DFT results

Compound  Symmetry  System  measured  Theory  Remark  Result
C5 Fe1 O5  C2/c, monoclinic  under biaxial strain of +1.2% in the (100) plane  -  r2SCAN+D3(BJ)  -  theoretical band gap 3.9 eV
N2 Nb1 Sc1  P3̄m1, trigonal  -  -  r2SCAN  -  ΔEf -1.7 eV/atom
Bi2Te3  P-3m1  -  Bi2Te3 (R-3m): smallest direct gap 0.18 eV  mBEEF  -  theoretical direct band gap 0.814 eV
Nb3B2  P4/mbm  +2% uniaxial strain along [110]  -  PET-MAD-S 1.6 (machine-learned potential)  -  volume per atom 13 Å^3/atom
H6 Ir1 La1  R3̄m, rhombohedral  -  -  PBEsol  -  Debye characteristic temperature from elastic data 397.2 K
Co2 Ni7 Pt2  C2/m, monoclinic  -  -  PBEsol  -  lattice parameter a 7.916 angstrom; b-axis lattice constant 3.572 angstrom; c lattice constant 9.145 angstrom; density ρ 12.24 g/cm3; average nearest-neighbor distance 2.435 angstrom; β (conventional cell) 105.4 deg
C₂₀H₁₄F₄O₄  P1̄, triclinic  at a pressure of 0.5 GPa  -  CHGNet 0.3.0+D3(BJ) (machine-learned potential)  -  lowest zone-center optical phonon frequency (negative if imaginary) -71.28 cm⁻¹
Nb5 Ru1  P4/mmm, tetragonal  under biaxial strain of +1% in the (001) plane  -  r2SCAN  -  lattice parameter a 3.271 angstrom; c lattice constant 9.729 angstrom; density ρ 9.020 g/cm3; average nearest-neighbor distance 2.814 angstrom; smallest first-neighbour distance of ruthenium 2.789 angstrom; maximum distance from Ru to its first-shell neighbors 2.789 angstrom
O3 Sn1 Zr1  Amm2, orthorhombic  +1% biaxial (010) strain at constant perpendicular cell length  -  PBEsol  -  theoretical band gap 2.0 eV
Fe1 Hg1 La2 O6  R3̄, rhombohedral  fixed La₂FeZnO₆ cell  -  r2SCAN  -  magnetization M 0.3 μB/atom
As2 Ni1 Pd1 Y2  Pmc2₁, orthorhombic  under uniaxial strain of -0.8% in the [010] direction  -  HSE06  -  theoretical band gap 0.0 eV
Fe1 O3 Tl1  R3̄, rhombohedral  under +2.25% shear between [11̄00] and [112̄0]  -  r2SCAN  doubtful: two programs disagree under PBEsol  Im(ñ) at 193 nm 1.602
O2 Pb1 Sr1  P3̄m1, trigonal  -  -  DSH  -  theoretical band gap 2.1 eV
CdZn3O4  R-3m  +2% biaxial strain in the (0001) plane  -  PBEsol+U  -  volume per atom 11 Å^3/atom
Cu1 Li1 O4 Sr2  P4/mmm, tetragonal  -  -  vdW-DF2  without LO-TO splitting  ω_max(Γ) 525 cm⁻¹
B2 Ni3 Pt2  C2/m, monoclinic  -  -  PET-OMat-S (machine-learned potential)  -  volume per atom 11 Å^3/atom
O4 Rb3 Re1  Imm2, orthorhombic  under uniaxial strain of -1.2% in the [001] direction  -  MACE-MPA-0+D3(BJ) (machine-learned potential)  doubtful: it relaxed to a cell whose proportions differ from the given one's by over 8%  energy relative to the unstrained structure 0.342 meV per atom; uniaxial stress σ (positive in tension) -0.422 GPa
C6 Cl6  P2₁/c, monoclinic  -  -  SCAN+rVV10  -  volume per atom 18 Å^3/atom
Sc2Nb2Fe2SiGe3  Cm  +1.5% biaxial strain in the (100) plane  -  PBEsol  -  volume per atom 16 Å^3/atom
Ru4FeAl3  P4/mmm  -1.5% uniaxial strain along [001]  -  r2SCAN  -  magnetization M 0.0 μB/atom
Na2AlH5  P4/mmm  -  -  LDA  -  conduction-band effective mass 0.41 mₑ
Bi1 Dy1 O6 Sr2  Fm3̄m, cubic  at a pressure of 4 GPa  -  PBEsol  -  lattice parameter a 8.411 angstrom; density ρ 7.173 g/cm3; average nearest-neighbor distance 2.263 angstrom; avg. NN distance at the Sr site (12 neighbors) 2.974 angstrom
ordered InTe₀.₅Se₀.₅  Fmmm, orthorhombic  under biaxial strain of -1.5% in the (010) plane  -  r2SCAN  -  maximum distance from Se to its first-shell neighbors 2.622 angstrom; ε⊥ (normal to the (010) plane) 1.131 %
Al6Sb5As  Cm  -  -  r2SCAN  -  volume per atom 28 Å^3/atom